Computed values

[LAK + Landauer transport] Ru at the grain boundary of a Σ3 (112)[1-10] symmetric tilt bicrystal of fcc Cu, substituted for Cu, areal solute concentration 3.19 atoms/nm² (remark: the same calculation in r2SCAN missed its lab check on pure metals' clean boundaries; may not be converged): specific resistance added to the clean boundary's = 0.477 fΩ m², specific resistance = 0.586 fΩ m², mean electron reflection probability = 39.7 %, Landauer conductance per area = 0.6775 ×10¹⁵ S/m²
[r²SCAN + Landauer transport] O atom in an interstitial site of the asymmetric 70° (10 -6 -4 1)/(8 -6 -2 -9) GB in hcp Ru, number 11 of 137 candidate sites, most stable first, ranked by a machine-learned force field, solute areal density 0.99 nm⁻² (remark: this method missed its lab check on pure metals' clean boundaries): specific resistance added to the clean boundary's = 0.066 fΩ m², specific resistance = 0.825 fΩ m², mean electron reflection probability (incident from the (10 -6 -4 1) grain) = 53.8 %, mean electron reflection probability (incident from the (8 -6 -2 -9) grain) = 59.3 %, Landauer conductance per area = 0.6854 ×10¹⁵ S/m²